zinc-blende BeTe, P substituting for Te, sublattice concentration 1/27 by vdW-DF-cx => computed largest gap near E_F 1.919 eV, computed E_LUMO − E_HOMO 0.000 eV [measured: undoped BeTe (F-43m): band gap 2.8 eV (indirect)]